PBEsol + Kubo-Greenwood gives randomly placed Pd atoms on Ta sites in Ta (Im-3m) (12.0 per 100 lattice sites, atoms at rest, averaged over directions) a residual resistivity ρ0 of 48.7 μΩ cm and a residual resistivity per unit defect concentration of 4.1 μΩ cm per % of sites.
rev-vdW-DF2 predicts that CoCp(CO)2 adsorbed on Co/Si-terminated CoSi(100) precovered with 2.6 N(CH3)2 per nm² (1.56 nm² cell) (remark: this method missed its lab check on clean surfaces; an adsorbed state may be short-lived) has an adsorption energy E_ads (negative = bound) of -1.80 eV and an adsorption energy relative to that on the clean surface (positive = destabilized) of 0.42 eV.
HISS gives interstitial O near the interface of Al2O3 on Ga-terminated GaAs(001) (6.2 Å into the amorphous Al2O3 from interface 1, the upper cation-terminated (001) face of GaAs against Al2O3, bonded to 1 Al + 1 O at charge 0, bonded to 3 Al at charge -2) (remark: one site in one model; shallow levels aren't counted; the defect moves or rebonds away from this site; its depth differs with its charge) a sole stable charge state within the GaAs band gap of -2 e.
RPBE at r2SCAN's lattice predicts that a defect pair of oxygen-site nitrogen and oxygen-site fluorine in cubic Sc2O3 (Ia-3, #206) (charge -1, C1 symmetry) has a ⟨d(N–Sc)⟩ over 3 Sc neighbors of the defect N of 2.059 Å and a ⟨d(F–Sc)⟩ over 2 Sc neighbors of the defect F of 2.158 Å.
HSE06 ΔSCF on r2SCAN+rVV10 geometries gives a C atom (bonded to 2 H and 2 C; one of 2 alike) of intact adsorbed BuPO3H2 on anatase TiO2(001) hydroxylated to 4.7 terminal OH groups/nm² (coverage 0.78 per nm²) (remark: not checked against measurements; the real surface's full reconstruction is left out) a core-level C 1s binding-energy shift (relative to C bonded to 2 H and 2 C in gaseous BuPO3H2, a mean over 2 such atoms) of -0.23 eV.
HSE06 on r2SCAN+rVV10 geometries predicts that Y-doped tetragonal (P42/nmc) ZrO2 with Y on 12.5% of cation sites and compensating vacancies on 3.12% of O sites (clamped to the polar phase's (111) plane at +2% biaxial strain, in its own lowest orientation, one quasi-random Zr28Y4O62 cell) (remark: the same calculation in r2SCAN+rVV10 missed its lab check; the polar phase is strongly distorted; a more distorted form of the stress-free polar phase is lower; the tetragonal cell is distorted, and is tetragonal only on average) has a relative energy (polar Pca2_1 film = 0) of -32.9 meV per formula unit.
r²SCAN gives aluminum-site gold in AlN (net spin 2 μB at charge 0 and 1 μB at charge -1) (remark: such values missed their lab check) a Franck–Condon shift dFC in charge state 0, from the geometry of charge state -1 of 0.50 eV, a Huang–Rhys factor S for relaxation in charge state 0 from the geometry of charge state -1 of 12, an effective harmonic phonon energy of the q = 0 potential energy curve in the 0/-1 configuration coordinate diagram of 28 meV, a Franck–Condon shift dFC in charge state -1, from the geometry of charge state 0 of 0.53 eV, a Huang–Rhys factor S for relaxation in charge state -1 from the geometry of charge state 0 of 13 and an effective harmonic phonon energy of the q = -1 potential energy curve in the 0/-1 configuration coordinate diagram of 30 meV.
r2SCAN ΔSCF on HSE06 geometries gives a Si atom (bonded to 3 O at 1.61 to 1.63 Å and 1 Si at 2.36 Å; 1.4 Å from the defect's centre; 3.5 Å into the amorphous SiO2 from the interface at the C face (000-1) of 4H-SiC) at an O vacancy (charge 0; 3.4 Å into the amorphous SiO2 from the interface at the C face (000-1) of 4H-SiC) in a stack of 4H-SiC substrate with its polar faces covered by nitrided SiO2 (remark: atoms' shifts narrowly missed their lab check; one small model of the interface; the frozen core made Si's shifts 12% too large in test molecules) a ΔEB(Si 2p) relative to the same atom in the defect-free system of -0.58 eV.
LAK on r2SCAN geometries gives an O atom (bonded to 3 Ga at 1.79 to 2.02 Å) in amorphous Ga-Zn oxide (Ga:Zn = 2:1) (defect-free, quenched sample 6) (remark: such values missed their lab check; a learned potential made the glass) an oxygen-17 quadrupolar coupling C_Q of 4.86 MHz.
rev-vdW-DF2 gives the band of the skeletal bend at N bonded to two C and two Ru (mixed with the antisymmetric Ru-N stretch of N bonded to two C and two Ru; the lower in wavenumber of 2 such; one mode per cell) at the reacting site after the step SiMe3(NMe2) → SiMe3* + NMe2* on Ru(0001), with a quarter layer of O in hcp hollows (2×2) (1.0 nm² cell) (remark: such values missed their lab check in r2SCAN+rVV10; the product may have lower forms) a wave number (harmonic) of 423 1/cm.
r2SCAN+rVV10 with HSE06 band edges gives H on Sb's site in Al4Sb3As (P-43m) (an ordered alloy, in the growth that favours it most, with chemical potentials relative to the elements of -0.71 eV for H and -0.48 eV for Sb) (remark: an unsure finite-size correction; not checked against measurements) a formation energy at the VBM for charge state -3 of 7.62 eV.
rev-vdW-DF2 gives CoH(PF3)4/CoSi2(111) (Si termination, CH3 precoverage 4.0 nm⁻²) (1.49 nm² cell) (remark: this method missed its lab check on clean surfaces) an adsorption energy E_ads (negative = bound) of -0.48 eV and an adsorption energy relative to that on the clean surface (positive = destabilized) of 0.07 eV.
r2SCAN on HSE06 geometries predicts that a defect pair of a silicon vacancy and germanium-site tin in zinc blende SiGe (an ordered alloy, charge +1, spin 1/2, about Cs symmetry, nucleus: Si with 3 Ge at 2.39 to 2.44 Å and 1 Sn at 2.71 Å, 4.37 Å from the atom with the most spin, mean of 2 alike) (remark: sensitive to the k-mesh) has an atomic spin population (Voronoi partitioning) of 0.013 electrons.
CCSD(T)//ωB97X-D3(BJ) predicts that the gas-phase dissociation ScPhCl2 → ScCl2 + Ph (remark: not checked against measurements) has a bond dissociation energy at 0 K of 3.89 eV.
PBEsol on r2SCAN geometries gives Mo_i in amorphous ZrSiO4 (charge +2, Fermi level at mid-gap, mean over cells' lowest sites) (remark: not checked against measurements; a learned potential made the glass; this method may prefer other sites) a heat of solution relative to bulk Mo of 2.03 eV and a solution energy relative to a free Mo atom of -5.09 eV.
r2SCAN-D4//ωB97X-D3(BJ) predicts that the gas-phase dissociative ionization e⁻ + VHEt3 → VEt3 + H⁺ + 2 e⁻ (remark: not checked against measurements) has a thermochemical threshold Eth(0 K) of 15.89 eV.
r2SCAN-D4//ωB97X-D3(BJ) gives the product complex of the gas-phase ligand exchange TiBr4 + In(CH3)3 → Ti(CH3)Br3 + In(CH3)2Br (singlet) (remark: not checked against measurements) an enthalpy relative to the separated reactants at 298 K of -60.4 kJ/mol.
LAK on r2SCAN geometries gives a Ga atom (neighbours O at 1.81, 1.84, 1.87 and 1.87 Å; nearest metal Zn at 2.84 Å; 4.39 Å from the defect) at an O vacancy holding one H (charge 0; as H on metal; the missing O was bonded to 1 In, 1 Ga and 1 Zn; nearest metals Ga at 2.1 Å, Zn at 2.2 Å, In at 2.2 Å, Zn at 3.3 Å and Zn at 3.5 Å) in amorphous In-Ga-Zn oxide (In:Ga:Zn = 1:3:6) (remark: a learned potential made the glass; it may ionize in a larger cell; this form is never the stable one in HSE06) a s-projected atomic spin population (PAW sphere) of 0.004 electrons, an atomic p spin population (PAW sphere) of 0.003 electrons and a net spin of d character in the atom's projector augmented-wave sphere of 0.001 electrons.
rev-vdW-DF2 gives the band of the bend of OH bonded to two Zr (the 2nd highest in wavenumber of 3 such; 4 modes per cell) at the reacting site before the step O-H* + HfCl4 → O-HfCl3* + HCl on hydroxylated m-ZrO2(001) (7.5 μ-OH per nm²) (1.1 nm² cell) (remark: such values missed their lab check in r2SCAN+rVV10) a mean harmonic wavenumber weighted by IR intensity of 669 1/cm.
harmonic transition-state theory on RPBE//rev-vdW-DF2 predicts that the reaction H2* → 2 H* on Mo(321) precovered with 6.3 I per nm² (1.11 nm² cell) (remark: an adsorbed state may be short-lived; getting through the layer probably has a higher barrier; the saddle is mainly another motion than the bond's breaking) has a log10 kf(200 °C) in s⁻¹ of 6.9, a log10 kf(300 °C) in s⁻¹ of 7.3 and a log10 kf(400 °C) in s⁻¹ of 7.5.
HSE06 predicts that gallium-site lanthanum in GaN (charge +1, 1 unpaired electron) (remark: rough, as its electronic state depends on the k-points) has a smallest eigenvalue of the on-site force-constant matrix of La of 14.5 eV/Å², an on-site IFC of La (intermediate axis) of 15.3 eV/Å² and an on-site force constant of La along the stiffest direction of 17.7 eV/Å².
HSE06 on r2SCAN geometries gives a Ga atom (bonded to 4 O; 2.88 Å from the defect) at interstitial H (charge +1; as a hydroxyl; nearest metals Ga at 2.4 Å, Zn at 2.6 Å, Ga at 2.7 Å, Ga at 2.9 Å and Zn at 3.0 Å) in amorphous indium gallium zinc oxide with an atomic ratio of In:Ga:Zn = 1:3:2 (remark: such values missed their lab check; a learned potential made the glass) a nuclear quadrupole coupling constant C_Q of ⁷¹Ga of 16.8 MHz.
r2SCAN on r2SCAN+rVV10 geometries predicts that the reaction Si-O + HCl → Si-Cl + H-O of one molecule with one Si-O bond in amorphous SiOCN with 11% H (modelled as Si40O40N18C10H14) (at the bond with the lowest transition state found) (remark: barely checked against measurements; the glass is a bond-switching model; probably about 0.2 eV too low, to judge by coupled cluster on molecules) has a reaction barrier measured from the molecule's most stable state beside the bond of 0.93 eV.
DD-PBE0 on HSE06 geometries gives Pt on Si's site in 3C-SiC (F-43m) (3C polytype, charge 0, spin 1, about Cs symmetry, nucleus: Si with 4 C at 1.84 to 1.88 Å, 3.13 Å from the atom with the most spin) (remark: the ground state is unsure; the isotropic part lacks core polarization) an A_iso(²⁹Si) of 2.97 MHz and a ²⁹Si anisotropic hyperfine parameter b (with A∥ = a + 2b) of 0.21 MHz.
DD-r2SCAN + one-dimensional multiphonon theory with HSE06 coupling predicts that a defect pair of a gallium vacancy and gallium-site hafnium in beta-Ga2O3 (C2/m, #12) (on the Ga site with 4 O neighbours at a mean 1.84 Å and the Ga site with 4 O neighbours at a mean 1.84 Å, net spin 1 μB at charge -1 and 0 μB at charge -2, in a metastable form at charge -2) (remark: it has rearranged away from the named sites; one charge is never the lowest (negative U); such values missed their lab check badly, and real capture can be far faster) has a direct MPE electron capture cross section at 300 K (initial charge -1) of 3.1e-20 cm².
LAK on r2SCAN geometries gives ZnSe (F-43m) with Na on 1.56% of the Zn sites (3.4×10²⁰ cm⁻³) (periodic array of neutral dopants, at the undoped r2SCAN lattice, no spin-orbit coupling) (remark: the same calculation in HSE06 missed its lab check) an absorption-edge blueshift of the pristine host in the rigid-band approximation (RBA) at equivalent hole doping of 0.178 eV, a rigid-band optical mass of the undoped host at the same hole density of 0.702 m0 and an unscreened free-carrier plasma energy from rigid emptying of the undoped host's valence bands to the same hole concentration of 0.821 eV.
r2SCAN+rVV10 predicts that the ligand transfer F* + AlCl(CH3)2 → CH3* + AlFCl(CH3), which hands CH3 to a top In atom (originally bonded to 3 O and 3 F) on F-covered bixbyite In2O3(111) with 3.4 F atoms per nm² (1.78 nm² cell) (remark: this method missed its lab check on barriers; a higher saddle may lie on the way; the barrier may be largely the molecule's release from another site; the reagent may bind far more strongly at the surface's O) has an activation energy Ea, referenced to the adsorbed state of 1.75 eV and an Ea,overall (largest rise from any state to a later one, incl. desorption) of 3.07 eV.
TASK predicts that interstitial-type O defect near the interface of an orthorhombic HfO2(100) layer on non-crystalline SiO2 (4.8 Å into the amorphous SiO2 from interface 1, bonded to 2 Si at charge 0, bonded to 2 Si at charge -2) (remark: one site in one model; a metastable level in HSE06; the defect moves or rebonds away from this site; its depth differs with its charge; the same calculation in HSE06 missed its lab check) has an E(0/-1) − Ev, orthorhombic HfO2 of 2.14 eV and an E(-1/-2) − Ev, orthorhombic HfO2 of 1.70 eV.
RPBE gives a single Ti adatom on Ni(111) under 1.5% of biaxial compression (remark: not checked against measurements) a lowest-barrier direction's hop activation energy of 0.107 eV.
ωB97X-D3(BJ) predicts that the first-order saddle point on the gas-phase protolysis pathway from HfI4 + H2O2 to Hf(OOH)I3 + HI (singlet path) has a distance between the H and I atoms of the bond being made of 1.72 Å and a BO_Mayer(H–I) of the forming bond of 0.73.
TASK predicts that a near-interface V_Ga for SiO2 on polar-face GaN (3.9 Å into the GaN from interface 2, the N face, (000-1), of GaN against SiO2, at a site bonded to 4 N) (remark: one site in one model; a metastable level in HSE06; the defect moves or rebonds away from this site; not converged with the cell's size; the same calculation in HSE06 missed its lab check) has a thermodynamic charge transition level ε(+2/+1) referenced to the GaN valence band maximum of 0.69 eV.
DD-r2SCAN predicts that Al on Hf's site next to Ti on Hf's site in HfZrO4 (Pc) (an ordered alloy, in its lowest form at each charge) (remark: the pair may not be bound; not checked against measurements) has a relaxation volume at charge -3, Fermi level at the top of the valence band of 3.3 Å^3 and a relaxation volume in charge state -3 with the Fermi level at the conduction band minimum of -3.2 Å^3.